GaN(0001) with three F for every four top Ga atoms and adsorbed NH$_2$, adsorbed as the whole molecule, 0.95 per square nanometre
functional: r2SCAN+rVV10
remark: the slab has an unscreened polarization field; a bond of the surface opens
minimum N-Ga distance between adsorbate N and surface Ga: 1.95 Å
shortest hydrogen bond donated by the adsorbate's N-H group, H···F distance: 2.00 Å
largest N-H bond length change upon adsorption: -0.007 Å